## CsAgF4 (P4/mmm, no. 123), in the CsCuF4 lattice
DFT-r2SCAN results
average nearest-neighbor distance: 2.127 Å
mean bond length between the Ag site and its 6 nearest neighbours: 1.956 Å

## Pb4SiGe3 (Pmm2), on the lattice of Sn4SiGe3
DFT-r2SCAN results
average nearest-neighbor distance: 2.593 Å
mean bond length between the Pb site and its 4 nearest neighbours: 2.803 Å

## SnPbGe4Si10 (Amm2), +1.5% biaxial strain in the (010) plane, other dimensions held
DFT-r2SCAN results
average nearest-neighbor distance: 2.420 Å
shortest Pb–neighbor distance in the first coordination shell: 2.632 Å
longest Pb–neighbour distance in the first coordination sphere: 2.645 Å

## HfIr (Pm-3m, no. 221), in the TiIr lattice
DFT-r2SCAN results
average nearest-neighbor distance: 2.691 Å
mean bond length between the Hf site and its 8 nearest neighbours: 2.691 Å

## PtPdV6Si4 (Pm), on the lattice of PtPdNi6Si4
DFT-r2SCAN results
average nearest-neighbor distance: 2.362 Å
V-site bond distance averaged over the first neighbor shell: 2.587 Å

## GeTeSe (P-3m1, no. 164), in the PtTeSe lattice
r2SCAN+rVV10 results
average nearest-neighbor distance: 2.721 Å
mean bond length between the Ge site and its 6 nearest neighbours: 2.735 Å

## BaCuZn3 (Pm-3m, no. 221), in the BaPtZn3 lattice
DFT-r2SCAN results
average nearest-neighbor distance: 2.648 Å
mean bond length between the Cu site and its 6 nearest neighbours: 2.445 Å

## Ag2CdSnTeS2Se (Cm, no. 8), +2.4% [010] uniaxial strain, lateral dimensions fixed
DFT-HSE06 results
average nearest-neighbor distance: 2.556 Å
shortest S–neighbor distance in the first coordination shell: 2.451 Å
longest S–neighbour distance in the first coordination sphere: 2.646 Å

## HgTl2PbBr4 (C2/m, no. 12), (100)-plane biaxial strain: -1.5%, cell clamped out of plane
DFT-r2SCAN results
average nearest-neighbor distance: 3.113 Å
shortest Hg–neighbor distance in the first coordination shell: 3.452 Å
longest Hg–neighbour distance in the first coordination sphere: 3.790 Å

## Sc4ZrN5 (I4/m), +1% biaxial strain in the (100) plane, other dimensions held
DFT-r2SCAN results
average nearest-neighbor distance: 2.252 Å
shortest N–neighbor distance in the first coordination shell: 2.247 Å
longest N–neighbour distance in the first coordination sphere: 2.289 Å

## Ti2N2Se (P-3m1, no. 164), in the Ti2N2S lattice
DFT-r2SCAN results
average nearest-neighbor distance: 2.129 Å
mean bond length between the Se site and its 12 nearest neighbours: 2.842 Å

## TaMoRu3Co3 (P-4m2), +0.75% shear strain between [100] and [001]
DFT-r2SCAN results
average nearest-neighbor distance: 2.619 Å
shortest Ta–neighbor distance in the first coordination shell: 2.615 Å
longest Ta–neighbour distance in the first coordination sphere: 2.648 Å

## C2HCl5 (Pnma, no. 62), +2.4% [001] uniaxial strain, lateral dimensions fixed
r2SCAN+D3(BJ) results
average nearest-neighbor distance: 1.573 Å
shortest Cl–neighbor distance in the first coordination shell: 1.768 Å
longest Cl–neighbour distance in the first coordination sphere: 1.778 Å

## In2GaSe2S (P3m1, no. 156), under +3.6% shear between [1-100] and [0001]
r2SCAN+D3(BJ) results
average nearest-neighbor distance: 2.541 Å
shortest Ga–neighbor distance in the first coordination shell: 2.494 Å
longest Ga–neighbour distance in the first coordination sphere: 2.617 Å

## CaGeC2O6 (R-3, no. 148), in the CaSnC2O6 lattice
DFT-r2SCAN results
average nearest-neighbor distance: 1.524 Å
mean bond length between the Ge site and its 6 nearest neighbours: 2.424 Å

## Mg4CdHgS6 (P1), on the lattice of Mg4CdHgSe6
DFT-HSE06 results
average nearest-neighbor distance: 2.584 Å
mean bond length between the S site and its 4 nearest neighbours: 2.605 Å

## Co4PtPd4 (I4/mmm), on the lattice of Co4PtNi4
DFT-PBEsol results
average nearest-neighbor distance: 2.369 Å
mean bond length between the Pd site and its 12 nearest neighbours: 2.512 Å

## CdSnSeTe, sheet, -1% biaxial strain in its plane
DFT-r2SCAN results
average nearest-neighbor distance: 2.761 Å
z_max − z_min of the atomic positions: 5.169 Å
shortest Te–neighbor distance in the first coordination shell: 2.707 Å
longest Te–neighbour distance in the first coordination sphere: 2.707 Å

## NbMoTe4, free-standing 2D crystal
DFT-r2SCAN results
average nearest-neighbor distance: 2.747 Å
z_max − z_min of the atomic positions: 3.759 Å
unit-cell edge length a: 3.628 Å
b-axis length: 6.263 Å
mean bond length between the Mo site and its 6 nearest neighbours: 2.748 Å

## AlVCl4I2 (C2/m, no. 12), in the VCrCl4I2 lattice
r2SCAN+rVV10 results
average nearest-neighbor distance: 2.428 Å
mean bond length between the Al site and its 4 nearest neighbours: 2.316 Å

## FeIrSe3 (Cmc21, no. 36), in the FeCoSe3 lattice
DFT-PBEsol results
average nearest-neighbor distance: 2.286 Å
mean bond length between the Ir site and its 7 nearest neighbours: 2.484 Å

## CaPdPO6 (P312, no. 149), in the BaPdPO6 lattice
DFT-r2SCAN results
average nearest-neighbor distance: 1.854 Å
mean bond length between the Ca site and its 6 nearest neighbours: 2.632 Å

## Sc2Mg3Ge (Pm), on the lattice of Sc2Pb3Ge
DFT-r2SCAN results
average nearest-neighbor distance: 2.934 Å
mean bond length between the Mg site and its 12 nearest neighbours: 3.291 Å

## CaSnTi2O6 (P4mm)
DFT-r2SCAN results
remark: doubtful
average nearest-neighbor distance: 1.953 Å
cell parameter along the c axis: 8.911 Å

## TaAlGe (I4mm), on the lattice of WAlGe
DFT-r2SCAN results
average nearest-neighbor distance: 2.687 Å
mean bond length between the Ta site and its 14 nearest neighbours: 2.883 Å

## WInO4 (P-3m1, no. 164), (10-10)-plane biaxial strain: -3%, cell clamped out of plane
DFT-HSE06 results
average nearest-neighbor distance: 1.884 Å
shortest W–neighbor distance in the first coordination shell: 1.738 Å
longest W–neighbour distance in the first coordination sphere: 1.788 Å

## Sr2MnWO6 (P21/c), +2.4% biaxial strain in the (100) plane, other dimensions held
DFT-HSE06 results
remark: not the ground state
average nearest-neighbor distance: 2.080 Å
shortest W–neighbor distance in the first coordination shell: 1.925 Å
longest W–neighbour distance in the first coordination sphere: 1.931 Å

## Zn2LaBiO6 (R-3), +1.8% shear strain between [11-20] and [1-100]
DFT-HSE06 results
average nearest-neighbor distance: 2.050 Å
shortest La–neighbor distance in the first coordination shell: 2.420 Å
longest La–neighbour distance in the first coordination sphere: 2.439 Å

## RuPt (Pm-3m, no. 221), in the RuAl lattice
DFT-r2SCAN results
average nearest-neighbor distance: 2.583 Å
mean bond length between the Pt site and its 8 nearest neighbours: 2.583 Å

## MnFeCoPt (I-4m2, no. 119), in the MnFeCoNi lattice
DFT-PBEsol results
average nearest-neighbor distance: 2.447 Å
mean bond length between the Pt site and its 12 nearest neighbours: 2.447 Å

## SrCa3Ru2Ga2 (Cm, no. 8), under +3.38% shear between [010] and [100]
DFT-r2SCAN results
average nearest-neighbor distance: 2.755 Å
shortest Ru–neighbor distance in the first coordination shell: 2.432 Å
longest Ru–neighbour distance in the first coordination sphere: 2.456 Å

## Ba2AsVN4 (P4mm, no. 99), in the Ba2SbVN4 lattice
DFT-r2SCAN results
average nearest-neighbor distance: 2.139 Å
mean bond length between the As site and its 5 nearest neighbours: 2.122 Å